Ta5Ru (C2/m), +3% uniaxial strain along [010] by BEEF-vdW => N(E) within ~0.2 eV of E_F 0.706 states/eV per atom, ΔE vs. the undeformed cell 9.087 meV/atom, uniaxial stress (+ tensile, − compressive) 5.717 GPa
Ag2HgGaF6 (C2/m) by LDA => N(E) within ~0.2 eV of E_F 0.231 states/eV per atom
TaSi2C3 (P3m1) by LDA => N(E) within ~0.2 eV of E_F 0.418 states/eV per atom
GdGaAl3 (I4mm) by HSE06 => N(E) within ~0.2 eV of E_F 0.424 states/eV per atom, spin polarisation of the electronic states near the Fermi level 1.84 %, maximum local spin moment 7.183 μ_B
InAlPSb (R3m), with the lattice vectors of GaAlPSb by WC => N(E) within ~0.2 eV of E_F 0.100 states/eV per atom
Ge2SSe2Te (P3m1), with the lattice vectors of Zr2SSe2Te by rVV10 => N(E) within ~0.2 eV of E_F 0.616 states/eV per atom
Sr3CuAg2As3 (R32), -2% isotropic strain within the (10-10) plane by r²SCAN => N(E) within ~0.2 eV of E_F 0.124 states/eV per atom, ΔE vs. the undeformed cell 7.357 meV/atom, average in-plane stress (tensile positive) -2.516 GPa
RuW2N3 (Cm), with the lattice vectors of TiW2N3 by mBEEF => N(E) within ~0.2 eV of E_F 0.434 states/eV per atom
hexagonal tricobalt nitride by optB86b-vdW => N(E) within ~0.2 eV of E_F 1.251 states/eV per atom, spin polarisation of the electronic states near the Fermi level -43.73 %, maximum local spin moment 0.848 μ_B
In2Ga2N3As (Pmm2), +2.4% isotropic strain within the (010) plane by optB86b-vdW => N(E) within ~0.2 eV of E_F 0.119 states/eV per atom
MgAu2Al (Cm) by LDA => N(E) within ~0.2 eV of E_F 0.232 states/eV per atom, mean Fermi speed 10.38 10⁵ m/s
Ti3VCN3 (Pmm2) by HSE06 => N(E) within ~0.2 eV of E_F 0.336 states/eV per atom
C11b Cr2Al by mBEEF => N(E) within ~0.2 eV of E_F 0.685 states/eV per atom, mean Fermi speed 3.418 10⁵ m/s
MgNi2Al (P4/mmm), +2.25% strain along the [110] axis, no transverse cell relaxation by HSE06 => N(E) within ~0.2 eV of E_F 0.259 states/eV per atom, mean Fermi speed 10.21 10⁵ m/s, ΔE vs. the undeformed cell 4.367 meV/atom, uniaxial stress (+ tensile, − compressive) 5.146 GPa
Ga3AlN2P2 (P3m1), on the lattice of Ga3AlN2As2 by optB88-vdW => N(E) within ~0.2 eV of E_F 0.094 states/eV per atom
L21 FeCo2Ge, -0.8% uniaxial strain parallel to [111] by LAK => N(E) within ~0.2 eV of E_F 0.145 states/eV per atom, spin polarisation of the electronic states near the Fermi level 99.61 %, maximum local spin moment 3.129 μ_B
Ti4PtAg (P4/mmm) by r²SCAN+SOC => N(E) within ~0.2 eV of E_F 0.533 states/eV per atom
MoN (P63/mmc), -1.2% biaxial strain in the (10-10) plane by GGA-PBEsol => N(E) within ~0.2 eV of E_F 0.373 states/eV per atom, ΔE vs. the undeformed cell 7.306 meV/atom, average in-plane stress (tensile positive) -9.956 GPa
ZrAuCuSn (Pmmm) by r²SCAN => N(E) within ~0.2 eV of E_F 0.436 states/eV per atom, mean Fermi speed 5.492 10⁵ m/s, ħω_p (directional average) 4.683 eV, orientation-averaged ρλ product 14.32 10⁻¹⁶ Ω m²
RuPtGaGe (F-43m) by r²SCAN => N(E) within ~0.2 eV of E_F 0.979 states/eV per atom, mean Fermi speed 3.088 10⁵ m/s, ħω_p (directional average) 5.694 eV, orientation-averaged ρλ product 8.393 10⁻¹⁶ Ω m²
Sc3Al4Ge2 (P-62m), with the lattice vectors of Y3Al4Ge2 by SCAN+rVV10 => N(E) within ~0.2 eV of E_F 0.560 states/eV per atom
Zr4AlC2As (P-6m2), with the lattice vectors of Zr4SnC2As by GGA-PBEsol => N(E) within ~0.2 eV of E_F 0.504 states/eV per atom
NbPd2Al (P4/mmm), at 4 GPa by r²SCAN => N(E) within ~0.2 eV of E_F 0.556 states/eV per atom, mean Fermi speed 4.969 10⁵ m/s
InSnSb (P63mc), +2.4% strain along the [0001] axis, no transverse cell relaxation by LDA => N(E) within ~0.2 eV of E_F 0.439 states/eV per atom
Ti3Ru3BP2 (P-62m), on the lattice of Sc3Ru3BP2 by GGA-PBEsol => N(E) within ~0.2 eV of E_F 0.996 states/eV per atom
ZrRu2Ge (Fm-3m) by GGA-PBEsol => N(E) within ~0.2 eV of E_F 0.085 states/eV per atom, shear modulus (VRH average) 102.2 GPa, VRH-averaged elastic modulus E 266.9 GPa, elastic stiffness constant C11 386.3 GPa, elastic stiffness constant C12 150.4 GPa, elastic stiffness constant C44 92.85 GPa
CuGaAl (F-43m) by r²SCAN => N(E) within ~0.2 eV of E_F 0.256 states/eV per atom, mean Fermi speed 12.49 10⁵ m/s, ħω_p (directional average) 8.400 eV, orientation-averaged ρλ product 9.222 10⁻¹⁶ Ω m²
TaMoPt6 (P-6m2) by PBEsol+SOC => N(E) within ~0.2 eV of E_F 0.555 states/eV per atom
La2PdSi3 (Pmm2) by r²SCAN => N(E) within ~0.2 eV of E_F 0.373 states/eV per atom
SrZn2AlSi (Imm2), with the lattice vectors of CaZn2AlSi by r²SCAN+rVV10 => N(E) within ~0.2 eV of E_F 0.194 states/eV per atom
Ni2AgGe (P4/mmm) by r²SCAN => N(E) within ~0.2 eV of E_F 0.682 states/eV per atom, mean Fermi speed 3.328 10⁵ m/s
HfPd2 (I4/mmm) by r²SCAN => N(E) within ~0.2 eV of E_F 0.570 states/eV per atom, mean Fermi speed 4.330 10⁵ m/s